Computed values

1. a Si dangling bond (backed by two O and one Si) near the interface of SiO2 on Si0.75Ge0.25(110) strained to Si, 1.4 Å into the amorphous SiO2 from interface 1, total charge 0, reaction: Si• + H2S → Si-SH + H: HISS (remark: one path at one site in one model; the bonds that change differ from those named; the released atom ends up bonded, not free; an end point may not be fully relaxed; more than one step, with one saddle converged; not checked against measurements) transition-state energy relative to the isolated neutral dangling bond and gas-phase H2S 1.01 eV